crystal & symmetry & case & theory & largest local d moment surviving at long times in the paramagnet [μ_B] & largest equal-time local magnetic moment of any d shell [μ_B] \\
\hline
MoSnSe4 (molybdenum tin selenide) & Imm2, No. 44 & same cell size and shape as ZrSnSe4 & PBEsol+DMFT & 1.433 & 2.164 \\